One Ne atom in Si$_{40}$O$_{40}$N$_{18}$C$_{10}$H$_{14}$ model of amorphous SiOCN with 11 at.% hydrogen (bottleneck in one cell, ring of 9 Si + 6 N + 3 O, center 1.61 Å from the closest atom of the pristine glass, closest contact d(Ne–H) = 1.99 Å) was studied in transition-state theory on r²SCAN+rVV10 (remark: not checked against measurements; the glass is a bond-switching model; uncertain by an order of magnitude or more; a real film may be far more permeable), where its log10 of the permeability in mol/(m s Pa) (that cell's, dilute gas, 25 °C) equals -18.8, its log10 of the permeability in mol/(m s Pa) (that cell's, dilute gas, 200 °C) equals -16.9 and its log10 of the permeability in mol/(m s Pa) (that cell's, dilute gas, 400 °C) equals -15.9.
Within r²SCAN, oxygen vacancy with incorporated sulfur near the interface of amorphous SiO$_2$ on amorphous InGaZnO$_4$, model 2 (at a depth of 2.3 Å in amorphous InGaZnO$_4$ from interface 1) (remark: one site in one model; includes a wider rearrangement of the stack; not checked against measurements) is found to have a binding energy (positive if bound) relative to a free S atom (charge 0 before and after) of 4.84 eV.
Within LAK ΔSCF on r²SCAN geometries, an O atom (neighbours Ga at 1.91 Å (which has 4 O), Ga at 1.95 Å (4 O), Zn at 2.01 Å (4 O), In at 2.29 Å (5 O); 2.62 Å from the defect) at an O vacancy (charge 0; the missing O was bonded to 2 In, 1 Ga and 1 Zn; nearest metals In at 1.4 Å, Ga at 1.6 Å, In at 2.5 Å, Zn at 2.6 Å and Ga at 3.7 Å) in a-InGaZnO (In:Ga:Zn = 1:3:2) (remark: not checked against measurements; a learned potential made the glass) is found to have a core-level O 1s binding-energy shift (relative to its element's mean in the defect-free film) of 0.91 eV.
Within r²SCAN+rVV10, a C atom (bonded to H and 2 C, and to Ni of the surface; one of 2 alike) of intact adsorbed CoCp(CO)2 on clean NiSi(010) (Pnma setting, b the shortest axis) (adsorbed at a surface density of 0.89 × 10¹⁴ per cm²) (remark: the thin slab distorts; the surface is metastable, as it has a lower form; partly dissociated, with a bond stretched by over 18%; a bond of the surface opens) is found to have a bond length C-H of 1.08 Å, a shortest bond length C-C of 1.38 Å, a longest bond length C-C of 1.50 Å, a bond length C-Ni (to the surface) of 2.31 Å and a height above the adsorbate-free surface's top heavy atom of 1.9 Å.